Formula & Space group & Theory & Remark & ΔE_mix vs. P-1 Mo2Se3Te and P-1 Mo2Se3S [meV atom⁻¹] \\
\hline
Mo4Se6TeS & P1 & HISS & doubtful: it includes the strain energy of another functional's geometry & -1.382 \\